Computed values

With r²SCAN, we obtain for Al solute at the Σ11 (113)/[1-10] symmetrical tilt grain boundary of bcc Mo (1 solute atom per 0.99 nm²) (remark: not checked against measurements) a free-surface segregation energy from a substitutional site in bulk Mo (negative if bound) (solute at its most stable site on either fracture surface) of -1.04 eV.